MgZrIr2 in Fm-3m by DFT-r2SCAN → wavelength of the reflectance dip 560 nm, R at the reflectance dip 35 %